Calculated properties

r²SCAN predicts that LaHfO (space group Pmma) has a theoretical density of 9.76 g cm⁻³, a signed distance to the hull of all other phases (positive above) of 28 meV per atom, a cohesive energy of 6.40 eV/atom and an electronic density of states at the Fermi level N(E_F) of 0.53 per eV per atom.